CH3CH* dissociating to CH2CH* + H* on Al/Cu-terminated θ-CuAl2(101) by rev-vdW-DF2 -> C-H separation at the saddle point for the dissociating bond 1.55 Å, ν_imag of the transition state (magnitude, slab frozen) 994 1/cm, net QTAIM charge on the adsorbate in the transition state -1.06 e, zero-point energy correction to the forward activation energy -0.13 eV
amorphous ternary oxide containing gallium and zinc in a mole ratio of 5 to 1, O atom (bonded to 1 Ga and 2 Zn; 3.05 Å from the defect) at interstitial H (charge +1; as a hydroxyl; nearest metals Ga at 2.3 Å, Ga at 2.5 Å, Zn at 2.6 Å, Ga at 2.6 Å and Zn at 3.1 Å) by HSE06 on r²SCAN geometries (remark: such values missed their lab check; a learned potential made the glass) -> C_Q (e²qQ/h) of ¹⁷O 6.27 MHz
thermal ALD of Ni2Si on Ni-terminated δ-Ni2Si(100) (axes b < a < c) from Ni(CH2CHCH2)2, then SiH3N(CH3)2, doses: 10 Pa for 2 s then 100 Pa for 10 s, with 5 s purges by a mean-field microkinetic model on r²SCAN+rVV10//rev-vdW-DF2 (worse than guessing on published processes) (remark: this model missed its lab check; growth from the precursor alone may be false; the precursor already loosens a ligand as it lands; the model has no sink for the precursor's carbon, so any that stays limits growth; saturation is unsure, as dense layers rebuild the surface; unlimited, CVD-like growth from an endless supply of gas, off the film's composition, with solid C favoured; the amount may depend on the film's assumed reach) -> net growth per cycle (GPC) of Ni at 300 °C 390 atoms/nm², net growth per cycle (GPC) of Si at 300 °C 780 atoms/nm²
rutile titanium(IV) oxide (P4_2/mnm), iron on the titanium site, net spin 5 μB at charge -1 and 4 μB at charge -2 by DD-r²SCAN (remark: depends on the cell's size) -> trap level Et − Ev (−1/−2) 2.77 eV, trap depth Ec − Et (−1/−2) 0.70 eV
bromellite (beryllium monoxide), boron–hydrogen complex (B(Be)–H(i)), in its lowest form at each charge by hybrid DFT (HSE06) (remark: the pair may not be bound; not checked against measurements) -> minimum eigenvalue of the elastic dipole tensor P(q = +2), electron chemical potential at the VBM (positive for a defect that expands the host) -0.4 eV, elastic dipole P_mid (intermediate eigenvalue, positive for outward expansion of the crystal), charge +2, EF = VBM 0.1 eV, largest principal value of the elastic dipole tensor in charge state +2 with the Fermi level at the VBM (positive for lattice expansion) 14.7 eV
TiCl3 adsorbed on the Si/Ti termination of Ti5Si3(0001) by detailed balance with unit sticking on rev-vdW-DF2 (remark: this method missed its lab check on binding energies; the program warned about an electronic state) -> log10(k_des/s⁻¹) at 200 °C -27.5, log10(k_des/s⁻¹) at 300 °C -19.6, log10(k_des/s⁻¹) at 400 °C -14.1
Mo diffusion along the (10-13)[1-210] symmetric tilt grain boundary in hcp Ru by RPBE (remark: the same calculation in r2SCAN missed its lab check) -> Mo–V pair migration energy along [1-210] (Ru sites) 1.18 eV, Mo–V pair migration energy along [30-3-2] (Ru sites) 2.59 eV
the aqueous equilibrium [Au(C2H4O2)(OH)(H2O)2]²⁺ + C2H3O2⁻ ⇌ [Au(C2H3O2)2(H2O)2]⁺ + H2O, ligand, in any protonation state: acetate by LC-ωPBE-D3(BJ)/SMD//B3LYP-D4 with no outer waters (remark: the same calculation in ωB97M-V/SMD missed its lab check; the method's mean absolute error on like measurements is 10.4 log units) -> log10 K_assoc at T = 25 °C 19.0
indium monophosphide (F-43m), S substituting for P at the P-core Lomer edge dislocation, Burgers vector 1/2⟨110⟩, line along ⟨110⟩, glide plane (001), core structure: 5/7 ring, one defect per 16.7 Å of line by HSE06 on r²SCAN geometries (remark: not checked against measurements; the crystal between the cell's cores is strongly sheared) -> stable q (core site, EF − EV = Eg/2) 1 e, ground-state charge of the defect in bulk material away from the dislocation, EF at the middle of the band gap 1 e
β-trisilicon tetranitride, carbon–germanium complex (C(Si)–Ge(Si)), net spin 0 μB at charge 0 and 1 μB at charge -1, in a metastable form at charge 0 by HISS (remark: such values missed their lab check) -> relaxation energy in charge state 0, from the equilibrium geometry of charge state -1 1.62 eV, HR factor, q = 0, starting at the q = -1 geometry 21, ħΩ (charge 0, 0/-1 configuration coordinate) 73 meV, ħΩ (charge -1, 0/-1 configuration coordinate) 42 meV, luminescence band width at 0 K for capture of a hole by the defect with charge -1 0.46 eV
clean monoclinic HfO2(001) slab, surface Hf atom (bonded to 6 O; 0.8 Å below the adsorbate-free surface's top heavy atom) beside intact adsorbed H2O2, coverage 0.95 per nm² by r²SCAN on r²SCAN+rVV10 geometries (remark: the surface is metastable, as it has a lower form; at best metastable, as a reacted form is lower; a bond of the surface opens) -> initial-state Bader charge of Hf (no core hole) 2.65 e, final-state partial charge on Hf from Bader analysis, including the charge of the core hole 2.79 e
reaction Mo(PhEt)2* → Mo(PhEt)* + PhEt* on Mo(110) precovered with 0.6 PhEt per nm², 1.75 nm² cell, PhEt: ethylbenzene by harmonic transition-state theory on RPBE//rev-vdW-DF2 (remark: the path may rise further; any barrier to entering the layer is left out; only an estimate, as no saddle converged; may be too fast, as any rise to the separated fragments isn't counted) -> log10 of the reactive uptake coefficient at 300 °C, excluding site blocking by the layer -19.5
OH-terminated α-cristobalite SiO2(101) bearing 4.9 single Si–OH groups per square nanometer, surface O atom (bonded to H and Si, and to Al of the adsorbate; donating an H bond to Cl; 0.3 Å above the adsorbate-free surface's top heavy atom) beside intact adsorbed [AlMe2Cl]2, coverage 0.61 per nm² by PBEsol ΔSCF on r²SCAN+rVV10 geometries (remark: its lab check passed, but had no case like this; partly dissociated, with a bond stretched by over 18%) -> O 1s binding energy (referenced to the vacuum level of the adsorbate-free surface, calibrated to one measured line) 539.25 eV, O 1s relative binding energy (substrate line set to zero) 1.30 eV
4H-SiC(0001), with one OH on each top Si atom, band of the bend of OH bonded to Hf and Si (mixed with the rock of CH3 bonded to N; the lower in wavenumber of 2 such; one mode per cell) at the reacting site after the step O-H* + Hf(NMe2)4 → O-Hf(NMe2)3* + HNMe2, 1.0 nm² cell by rev-vdW-DF2 (remark: an idealized termination; the product may have lower forms) -> harmonic wavenumber 1072 1/cm
gaseous SnClBr3, name: tribromochlorotin by binary-encounter-Bethe (BEB) theory on G0W0 levels//ωB97X-D3(BJ) (remark: this method missed its lab check) -> maximum total EI cross section 19.1 Å²
RhHCl2 + BH3 → RhH2Cl + BH2Cl (gas-phase ligand exchange) by collision theory for hard spheres 5 Å across (remark: not checked against measurements; no saddle was found, and the real rate may be far lower; needs a change of spin, so may be far slower) -> log₁₀ k∞ at 100 °C (upper limit, singlet PES, k∞ in cm³ molec⁻¹ s⁻¹) -9.2, log₁₀ k∞ at 200 °C (upper limit, singlet PES, k∞ in cm³ molec⁻¹ s⁻¹) -9.2, log₁₀ k∞ at 300 °C (upper limit, singlet PES, k∞ in cm³ molec⁻¹ s⁻¹) -9.1, log₁₀ k∞ at 400 °C (upper limit, singlet PES, k∞ in cm³ molec⁻¹ s⁻¹) -9.1
amorphous ternary oxide containing indium and zinc in a mole ratio of 1 to 1, O atom (bonded to 4 In; 3.68 Å from the defect) at an O vacancy holding one H (charge +1; as H on metal; the missing O was bonded to 2 In and 2 Zn; nearest metals Zn at 1.9 Å, In at 2.1 Å, Zn at 2.6 Å, In at 3.0 Å and In at 3.6 Å) by HSE06 on r²SCAN geometries (remark: such values missed their lab check; a learned potential made the glass) -> C_Q (e²qQ/h) of ¹⁷O -2.68 MHz
amorphous MgSiO3 network, reaction Mg-O + NH3 → Mg-NH2 + H-O of one molecule with one Mg-O bond, at one 1.88 Å bond picked for a low product, with the attacked Mg bonded to 4 O, and the leaving O to 1 Si and 2 Mg at angles of 118° and 119° to the bond by transition-state theory on r²SCAN+rVV10 (remark: not checked against measurements; a learned potential made the glass; other bonds change too; the search is unsure in glasses with a metal; the attacked bond doesn't fully break; no tunnelling or back reaction) -> log10 of the rate constant in s⁻¹ from the pre-reaction complex at 400 °C -2.8, log₁₀ of the pseudo-first-order rate constant per bond in s⁻¹, in equilibrium with gas at 1 bar and 400 °C -2.9, log10 of the rate constant in s⁻¹ from the pre-reaction complex at 900 °C 3.8, log₁₀ of the pseudo-first-order rate constant per bond in s⁻¹, in equilibrium with gas at 1 bar and 900 °C 1.1
adsorbed SiHI2 on Si-terminated TaSi2(10-12) carrying 9.2 pre-adsorbed Cl per nm², 1.53 nm² cell by rev-vdW-DF2 (remark: the surface itself rearranges; the layer rearranges into a higher form than its reference, and a lower one may exist; the layer has a lower arrangement that the search missed; may include a further rebuilding of the surface; the layer is metastable) -> q_Bader(ads) 0.10 e, adsorption-induced work function change -0.08 eV, highest harmonic wavenumber of the adsorbate 2185 1/cm
In-Ga-Zn oxide (amorphous, 1:1:2 metal atomic ratio), O atom (neighbours Ga at 1.94 Å (which has 4 O), In at 2.10 Å (5 O), In at 2.16 Å (6 O); 1.68 Å from the defect) at an O vacancy (charge +2; the missing O was bonded to 4 In; nearest metals In at 2.3 Å, In at 2.4 Å, In at 2.4 Å, Zn at 2.8 Å and In at 3.3 Å), 1 eV broadening, energy scale calibrated to ZnO's measured peak by r²SCAN with a full core hole (remark: not checked against measurements; a learned potential made the glass; includes a lasting rearrangement of the glass) -> O K-edge XAS peak cross-section (1st of 3 peaks) 0.93 Mb, peak absorption cross section at the oxygen K edge (2nd peak out of 3) 0.83 Mb, O K-edge XAS peak height (absolute cross section, 3rd of 3 peaks) 0.42 Mb
ZrO2:(Y,Mo) in the polar Pca2₁ phase, on 6.25% and 3.12% of cation sites respectively, stress-free, one quasi-random Zr29Y2MoO64 cell, single domain, axis 1 the long one and 3 along the polarization as counted from fluorite by hybrid DFT (HSE06) (remark: not checked against measurements) -> piezoelectric tensor component d33 -1.9 pm/V, piezoelectric tensor component d31 -7.6 pm/V, piezoelectric tensor component d32 -3.1 pm/V, piezoelectric tensor component d15 -6.8 pm/V, piezoelectric tensor component d24 6.8 pm/V, effective d33,f of a film clamped by its substrate, along c -4.33 pm/V
Si replacing C near the SiO2/4H-SiC interfaces on both polar faces (model 3), 3.8 Å into the 4H-SiC from interface 1, the Si face, (0001), of 4H-SiC against SiO2, at a site bonded to 4 Si by DFT (r2SCAN) (remark: one site in one model; the same calculation in HSE06 missed its lab check) -> (+1/0) charge transition level above the VBM of 4H-SiC 0.04 eV
amorphous In-Zn oxide (In:Zn = 1:5), O atom (bonded to 4 Zn; 3.26 Å from the defect) at an O vacancy (charge 0; the missing O was bonded to 1 In and 3 Zn; nearest metals Zn at 1.3 Å, Zn at 1.5 Å, Zn at 2.1 Å, In at 2.6 Å and In at 3.4 Å) by LAK on r²SCAN geometries (remark: such values missed their lab check; a learned potential made the glass; includes a lasting rearrangement of the glass; the sign means little, as η is near 1) -> C_Q (e²qQ/h) of ¹⁷O -1.77 MHz
adsorbate-free Co(0001), surface Co atom (bonded to 9 Co, and to I and Hf of the adsorbate; level with the adsorbate-free surface's top heavy atom; one of 2 alike) beside intact adsorbed HfI4, coverage 1.19 per nm² by PBEsol ΔSCF on r²SCAN+rVV10 geometries (remark: its lab check passed, but had no case like this; its calibration, in a metal, may not carry over; about the mean of a spin-split line) -> EB(Co 2p3/2) (EF = 0, calibrated to one experimental line) 778.19 eV
amorphous In-Ga oxide (In:Ga = 1:2), O atom (bonded to 3 Ga; 2.05 Å from the defect) at interstitial H (charge +1; as a hydroxyl; nearest metals Ga at 2.5 Å, In at 2.6 Å, Ga at 2.7 Å, Ga at 2.8 Å and In at 3.2 Å) by LAK on r²SCAN geometries (remark: such values missed their lab check; a learned potential made the glass) -> C_Q (e²qQ/h) of ¹⁷O 5.20 MHz
GaP:Zn (F-43m, N_Zn = 3.9×10²⁰ cm⁻³, 1.56% of Ga sites), periodic array of neutral dopants, at the undoped r2SCAN lattice, no spin-orbit coupling by TASK on r²SCAN geometries (remark: not checked against measurements) -> rms hole–impurity matrix element times supercell volume at momentum transfer 0.50 Å⁻¹, 0.20 eV from the band edge 39 eV Å³
C-type scandium sesquioxide, magnesium–magnesium complex (Mg(Sc)–Mg(Sc)), in its lowest form at each charge by DFT (r2SCAN) (remark: the pair may not be bound; not checked against measurements) -> trap level Et − Ev (0/−2) 0.53 eV, pressure derivative of the (0/-2) level position above the valence-band maximum 4 meV/GPa, pressure coefficient of the depth of the (0/-2) charge transition level below the conduction band edge 4 meV/GPa
β-gallium sesquioxide, hafnium–zinc complex (Hf(Ga)–Zn(Ga)), in its lowest form at each charge by DFT (r2SCAN) (remark: not checked against measurements) -> lowest principal elastic dipole moment at charge 0 (positive sign: defect expands the lattice) 11.7 eV, median of the three elastic dipole tensor eigenvalues for the defect with charge 0 (positive when the crystal tends to expand) 13.3 eV, maximum eigenvalue of the elastic dipole tensor Pij for q = 0 (positive = expansive) 13.5 eV
gaseous SeCl(OtBu), name: (tert-butoxo)chloroselenium by binary-encounter-Bethe (BEB) theory on G0W0 levels//ωB97X-D3(BJ) (remark: this method missed its lab check) -> maximum total EI cross section 20.8 Å²
amorphous ternary oxide containing gallium and zinc in a mole ratio of 1 to 2, O atom (of a hydroxyl; neighbours Ga at 1.92 Å (which has 4 O), Zn at 2.01 Å (4 O), Zn at 2.28 Å (5 O); H at 1.025 Å; 1.02 Å from the defect) at interstitial H (charge +1; as a hydroxyl; nearest metals Ga at 2.2 Å, Ga at 2.4 Å, Zn at 2.5 Å, Zn at 2.7 Å and Zn at 2.9 Å) by HSE06 on r²SCAN geometries (remark: such values missed their lab check; a learned potential made the glass) -> C_Q (e²qQ/h) of ¹⁷O 4.58 MHz, EFG tensor asymmetry 0.57
amorphous ternary oxide containing gallium and zinc in a mole ratio of 2 to 1, O atom (bonded to 2 Ga and 1 Zn; 3.01 Å from the defect) (the higher in coupling of 2 such) at an O vacancy holding one H (charge +1; as H on metal; the missing O was bonded to 2 Ga and 1 Zn; nearest metals Ga at 1.7 Å, Zn at 3.0 Å, Ga at 3.0 Å, Ga at 3.2 Å and Ga at 3.5 Å) by HSE06 on r²SCAN geometries (remark: such values missed their lab check; a learned potential made the glass; includes a lasting rearrangement of the glass) -> C_Q (e²qQ/h) of ¹⁷O 5.44 MHz
a shorted capacitor of polar (Pca21) Hf0.5Zr0.5O2 (001) between Au(111) electrodes, 8 cation planes thick, ordered alloy, fcc Au strained to fit the film, abrupt single-domain model, polarization counted from cubic fluorite by PBEsol on r²SCAN+rVV10 geometries (remark: the same calculation in r2SCAN+rVV10 missed its lab check; an electrode reconstructed; includes any change in the interface's bonding) -> switching-induced shift of the electron injection barrier (P away from minus toward the electrode) -0.10 eV